First-principles data

GaInCuAgTe$_{4}$ (I$\bar{4}$) was studied in r2SCAN+rVV10, where its indium 5p occupation number per atom equals 1.7, its gallium 4s occupation number per atom equals 1.2, its normalized first moment of the occupied Ga 4s projected density of states about the VBM equals -7.45 eV, its gallium 4p occupation number per atom equals 1.9, its tellurium 5s occupation number per atom equals 1.7 and its normalized first moment of the occupied Te 5s projected density of states about the VBM equals -11.63 eV.